r2SCAN+U gives CuNiP₂O₇ in C2, #5 an electron effective mass of 15.00 mₑ. r2SCAN gives RaNH in I4mm, #107 an electron effective mass of 0.27 mₑ. r2SCAN predicts that SrGa2S4 in I422 has an electron effective mass of 0.45 mₑ. r2SCAN predicts that Li₂CaHgCl₆ in R3, #146 has an electron effective mass of 1.10 mₑ. r2SCAN+U predicts that LiVHP₂O₇ in P1̄, #2 has an electron effective mass of 0.57 mₑ. r2SCAN+rVV10 predicts that BaSrCa₂Te₄ in P2/m, #10 has an electron effective mass of 0.40 mₑ. r2SCAN+rVV10 predicts that C₁₁H₁₅CrN₂O₁₀ in C2/c, #15 has an electron effective mass of 5.30 mₑ. r2SCAN+rVV10 predicts that SrUSn₂S₆ in R3, #146 has an electron effective mass of 45.00 mₑ. r2SCAN+rVV10 gives BaAl₂Te₂Se₂ in Cccm, #66 an electron effective mass of 0.45 mₑ. r2SCAN gives K2ZnPb in Cmcm an electron effective mass of 0.65 mₑ. r2SCAN predicts that V₄Rh₅Sb₅ in I4̄, #82 has an electron effective mass of 1.20 mₑ. r2SCAN+rVV10 gives K₃CeU₂Te₆ in C2/m, #12 an electron effective mass of 8.60 mₑ.